Calculated properties

Compound	Symmetry	Case	Theory	Remark	Net moment [μB/atom]
KRbCrF6	F-43m	-	revPBE	-	0.22
FeCoB	Fmmm	(110) slab, thickness t = 5.3 Å	PBEsol	-	1.05
BaSrZrMnO6	Pmmm	-	PBE	not the ground state	0.30
Ni3Pd	-	(111) film, about 8 Å thick, with Co for the outermost Ni	PBE	doubtful	1.04
VF4 (vanadium tetrafluoride)	P21/c	-	PBE+D3(BJ)	-	0.20
RuFe2Ni	P4/mmm	(110) slab, thickness t = 8.4 Å	r²SCAN	doubtful: the cells may differ in a second way, such as a distortion that only some of them made, so their differences needn't come from the stated change	1.78
TiSi (titanium monosilicide)	-	film, in (100) orientation,, t ≈ 10 Å, outermost Si atoms replaced with Cu	PBE	-	0.12
WFeCo2P2	Pmn21	(100) slab, thickness t = 3.6 Å	PBEsol	-	0.42
CrAsS4	-	sheet	r²SCAN	not the ground state	0.50
Ni2Cu	P-3m1	(11-20) surface, 6.3 Å film	LDA	-	0.40
BaCo2As2	I4/mmm	-	WC	-	0.14
L12 MnPt3	Pm-3m	(111) slab, thickness t = 8.9 Å	PW91	-	1.12
MnZn	Pm-3m	(110) slab, thickness t = 6.2 Å	PBEsol	-	1.65
Mn3InC	Pm-3m	-	WC	-	0.84
bunsenite (nickel monoxide)	-	-	PBE	not the ground state	0.88
Fe2Ni3	C2/m	(100) slab, thickness t = 10.7 Å	LDA	-	1.47